formula & method & energy relative to the starting structure [eV] \\
\hline
Si: the Si(001) surface with 1 N, 3 P and 2 H added, and 3 Si removed, structure 87fc09 & PBEsol & -0.28 \\